crystal & space group & theory & result \\
\hline
Al2 Au2 Se1 Te3 & C2, no. 5 & r²SCAN+rVV10 & ΔE$_f$ -0.3 eV/atom \\
Al7 Mg5 O16 & P2/m, no. 10 & r²SCAN+rVV10 & ΔE$_f$ -3.2 eV/atom \\
Ba16 Co1 Mo8 O48 Sc7 & Fmmm, no. 69 & r²SCAN+U & net magnetic moment μ 0.0 μB per atom \\
Al1 Cu1 Zr1(121) surface & Imma, no. 74 & RPBE & H adsorption energy (RPBE) -0.69 eV; S adsorption energy (RPBE) -2.63 eV; RPBE adsorption energy difference E$_{ads}$(H) − E$_{ads}$(S) 1.94 eV \\